{"formula": "tantalum hemicarbide", "sg": "P-3m1", "case": "vacancy-mediated migration of Ti, on the Ta sublattice, in a pair with one Ta vacancy", "xc": "r2SCAN", "μ(Ti) in the lowest-energy state [Bohr magnetons]": 0.26, "relaxation volume in the lowest-energy state [Å3]": -3.3, "shortest Ti–C interatomic distance in the most stable configuration [Å]": 2.15}